First-principles data

We ran PBEsol on the (11-20) facet of rhombohedral ordered Ba0.5Ca0.5F2 (space group #166) (4.1 Å thick layer) and found that its electron affinity is 0.99 eV.
We ran HSE06 on a nanosheet of ordered TiSe1.5S0.5 and found that its electron affinity is 5.39 eV.
When a nanosheet of rhombohedral GST-124 (GeSb2Te4) (space group #160) (1 ML) is calculated with rev-vdW-DF2 (remark: doubtful), the electron affinity is 4.39 eV.
When the (11-20) surface of Pb2SSe (space group R-3m) (10.8 Å film) is calculated with PBE0@PBE, the electron affinity is 3.93 eV.